crystal  symmetry  method  calculated energy band gap [eV]
NaBaNiH3  P6_3/mmc, hexagonal  r2SCAN  1.27
Li3NbO4 (trilithium niobate)  Pmn2_1, orthorhombic  r2SCAN+rVV10  5.70
Lu2WO3F6  P3c1, trigonal  HSE06  5.78
Li3Hg  P6_3/mmc, hexagonal  PBE  0.00